{"formula": "Si0.5Ge0.5(100)-(2×1) with one H per dimer atom plus 3.3 additional O per nm²", "case": "recoil ejection of SiO from the surface, one trajectory at a recoil energy of 14.81 eV, collective outward-normal kick to SiO including bridging ligands, 3 Si-Ge and 1 O-Si surface bonds, Si 3.54 Å below the highest atom, 1.22 nm² cell, 0 K", "xc": "r2SCAN molecular dynamics", "maximum restoring force on SiO [eV/Å]": 9.80, "SiO displacement along the outward normal at peak force [Å]": 0.53, "polar emission angle of SiO on clearing the surface [°]": 9, "parallel kinetic energy E∥ of SiO on clearing the surface [eV]": 0.11, "ro-vibrational KE of SiO upon detachment from the surface [eV]": 0.64, "substrate kinetic energy as SiO escapes from the surface [eV]": 1.75}